Compound; Symmetry; Case; Method; Remark; Result; measured
SnSSe; -; isolated sheet; DFT-LDA; -; mean 2D Young's modulus 68.09 N/m; -
SnGeSi2O8; No. 1; -; r2SCAN meta-GGA; -; "a-axis lattice constant 5.082 angstrom; lattice parameter b 6.939 angstrom; lattice parameter c 6.979 angstrom; D_calc 2.925 g/cc; average nearest-neighbor distance 1.673 angstrom; smallest first-neighbour distance of oxygen 1.611 angstrom"; -
AgAlSTe; No. 160; -; DFT (PBEsol); -; "density of states within about 0.2 eV of the Fermi energy 0.224 states/eV per atom; avg. Fermi velocity v_F 5.497 10⁵ m/s"; -
Si3V2CN4; R-3m; -; PET-OMat-S (machine-learned potential); without LO-TO splitting; top zone-centre optical mode 750 cm-1; -
Ag3Ga5 intermetallic; No. 38; -; DFT (PBE); doubtful; density of states within about 0.2 eV of the Fermi energy 0.303 states/eV per atom; -
HZO; No. 15; -; DFT-LDA; -; mean atomic volume 10.7 A^3/atom; -
magnesium zinc sulfide (MgZn5S6); No. 8; -; DFT (PBE); -; enthalpy of formation -0.90 eV per atom; -
Zn2SSe; No. 156; +1% strain along [0001], no Poisson relaxation; DFT (PBEsol); -; "average nearest-neighbor distance 2.372 angstrom; smallest first-neighbour distance of sulfur 2.328 angstrom; longest S–neighbour distance in the first coordination sphere 2.364 angstrom"; -
NiFe; P-6m2; -2.4% uniaxial strain along [1-100]; DFT (PBE); -; "density of states within about 0.2 eV of the Fermi energy 0.904 states/eV per atom; avg. Fermi velocity v_F 3.243 10⁵ m/s; degree of spin polarisation around E_F -55.74 %; maximum site-projected spin moment 2.483 μ_B; strain-induced change in total energy 3.919 meV atom⁻¹; uniaxial stress σ (positive in tension) -4.116 GPa"; unstrained Fe0.5Ni0.5 (alloy, Fm-3m): ordered moment = 2.54 μB (single crystal, for Fe, 300 K, disordered, neutron scattering)
CoNiAl2; P4/mmm; on the lattice of CoPtAl2; optB86b-vdW; -; magnetic moment per atom 0.16 μB/atom; -
scandium gallium nitride (ScGaN2); No. 166; -; DFT (PBEsol); -; mean atomic volume 10.3 A^3/atom; -
PdAu; Imma; -; LAK; doubtful; density of states within about 0.4 eV of the Fermi energy 0.578 states/eV per atom; -